Computed values

Within PBEsol, spinel zinc gallium oxide (remark: the highest of several) is found to have a LO phonon at Γ of 644 cm⁻¹.